[r2SCAN+rVV10 shifted to the HSE06 gap] C12H14N2O2S4 (P21/c): direct absorption at 589 nm = 11 per μm
[r2SCAN+rVV10 shifted to the HSE06 gap] CsGeICl₂ (Cm, monoclinic): direct absorption at 589 nm = 9.5 per μm